{"compound": "dissociation of adsorbed (CH3)2NNH2 into adsorbed CH3N(CH2)NH2 and H on CH2CHCH2-precovered Ru(0001) (2.9 CH2CHCH2 per nm²)", "system": "periodic surface cell of 1.02 square nanometres", "method": "harmonic transition-state theory on optB88-vdW//rev-vdW-DF2", "remark": "the same calculation in rev-vdW-DF2 missed its lab check on clean surfaces' barriers; any barrier to entering the layer is left out; may be too fast, as any rise to the separated fragments isn't counted", "base-10 logarithm of the reaction probability per incident gas molecule at 300 °C, if not blocked by the layer": -2.3}
{"compound": "the reaction IrCl(CO)3* → Ir(CO)3* + Cl* on Ir(111) precovered with 15.5 Zn per nm²", "system": "1.03 nm² cell", "method": "harmonic transition-state theory on r2SCAN+rVV10//rev-vdW-DF2", "remark": "the same calculation in rev-vdW-DF2 missed its lab check on clean surfaces' barriers; DFT didn't follow the whole path; may be too fast, as any rise to the separated fragments isn't counted", "log₁₀ of the surface reaction probability per collision from the gas phase at 300 °C": 0.0}
{"compound": "reaction Mo((CH3)3CN)2Cl2* → Mo(CH3C(CH2)(CH3)N)((CH3)3CN)Cl2* + H* on Mo(110) precovered with 9.1 CO per nm²", "system": "periodic surface cell of 1.75 square nanometres", "method": "harmonic transition-state theory on RPBE//rev-vdW-DF2", "remark": "the surface itself rearranges; the layer rearranges into a higher form than its reference, and a lower one may exist; any barrier to entering the layer is left out; may be too fast, as any rise to the separated fragments isn't counted", "base-10 logarithm of the reaction probability per incident gas molecule at 300 °C, if not blocked by the layer": -42.6}
{"compound": "reaction Rh(MeCp)(chd)* → Rh(cyclo[CH2CHCHCHCHCH])(MeCp)* + H* on Rh(100)", "system": "chd: 1,3-cyclohexadiene", "method": "harmonic transition-state theory on optB88-vdW//rev-vdW-DF2", "remark": "the same calculation in rev-vdW-DF2 missed its lab check on barriers; a lower path, on which other bonds change too, may exist", "log₁₀ of the surface reaction probability per collision from the gas phase at 300 °C": 0.0}